Computed values

We ran scalar-relativistic MP2 on a free pair of neutral titanium and silver atoms (b = 0 trajectory on the lowest electronic state found, as a function of relative translational energy) (remark: not checked against measurements) and found that its classical turning point at 1000 eV is 0.599 Å and its classical turning point at 3000 eV is 0.4126 Å.
When a free pair of neutral fluorine and osmium atoms (b = 0 trajectory on the lowest electronic state found, as a function of relative translational energy) is calculated with scalar-relativistic r2SCAN (remark: not checked against measurements; lacks spin-orbit coupling, which matters here), the classical turning point at 1 eV is 1.421 Å, the classical turning point at 3 eV is 1.377 Å, the classical turning point at 10 eV is 1.273 Å, the classical turning point at 30 eV is 1.114 Å and the classical turning point at 100 eV is 0.897 Å.
We ran scalar-relativistic LDA on a free pair of neutral potassium and lead atoms (b = 0 trajectory on the lowest electronic state found, as a function of relative translational energy) (remark: not checked against measurements) and found that its classical turning point at 300 eV is 0.886 Å, its classical turning point at 1000 eV is 0.639 Å and its classical turning point at 3000 eV is 0.448 Å.
We ran scalar-relativistic r2SCAN on a free pair of neutral chromium and lanthanum atoms (b = 0 trajectory on the lowest electronic state found, as a function of relative translational energy) (remark: not checked against measurements) and found that its classical turning point at 300 eV is 0.852 Å, its classical turning point at 1000 eV is 0.615 Å and its classical turning point at 3000 eV is 0.4419 Å.
When a free pair of neutral silicon and thallium atoms (b = 0 trajectory on the lowest electronic state found, as a function of relative translational energy) is calculated with scalar-relativistic r2SCAN (remark: not checked against measurements), the classical turning point at 300 eV is 0.831 Å, the classical turning point at 1000 eV is 0.587 Å and the classical turning point at 3000 eV is 0.409 Å.
We ran scalar-relativistic MP2 on an isolated pair of neutral B and Nb atoms (lowest electronic state found, head-on collision, by centre-of-mass energy) (remark: not checked against measurements) and found that its classical turning point at 1000 eV is 0.3774 Å and its classical turning point at 3000 eV is 0.2332 Å.
We ran scalar-relativistic Hartree-Fock on an isolated pair of neutral He and Mg atoms (lowest electronic state found, head-on collision, by centre-of-mass energy) (remark: not checked against measurements) and found that its classical turning point at 1 eV is 1.886 Å, its classical turning point at 3 eV is 1.374 Å, its classical turning point at 10 eV is 1.027 Å, its classical turning point at 30 eV is 0.771 Å, its classical turning point at 100 eV is 0.4996 Å and its classical turning point at 300 eV is 0.2864 Å.
When a free pair of neutral iodine and tantalum atoms (b = 0 trajectory on the lowest electronic state found, as a function of relative translational energy) is calculated with scalar-relativistic r2SCAN (remark: not checked against measurements), the classical turning point at 1000 eV is 0.747 Å and the classical turning point at 3000 eV is 0.551 Å.